First-principles data

When As$_\text{P}$ in BaTiP$_{2}$S$_{8}$ (P$\bar{3}$, trigonal) (1 in 6) is calculated with GW (G0W0@r²SCAN), the theoretical largest energy gap near the Fermi level is 1.739 eV and the theoretical highest occupied to lowest unoccupied eigenvalue gap is 1.739 eV.

When neutral As$_\text{Sb}$ (site 1 of 2) in In$_{7}$PAs$_{4}$Sb$_{2}$ (P1, triclinic) (28-atom cell) is calculated with M06-SX, the theoretical largest energy gap near the Fermi level is 0.237 eV and the theoretical highest occupied to lowest unoccupied eigenvalue gap is 0.237 eV.